Computed values

With LDA, we obtain for SnSi2 in #191 (remark: doubtful: it includes the strain energy of another functional's geometry) an energy per atom referenced to the Pm structure of 256.1 meV/atom.